Compound & Case & Method & Remark & Core-level Ir 4f7/2 binding-energy shift (relative to Ir bonded to 6 O in gaseous Ir(acac)3, after adding the adsorbate-free surface's work function) [eV] \\
\hline
clean Ir(111) & Ir atom (bonded to 6 O) of intact adsorbed Ir(acac)3, coverage 0.63 per nm² & RPBE ΔSCF on r2SCAN+rVV10 geometries & not checked against measurements; less sure for a transition metal in a compound & -0.09 \\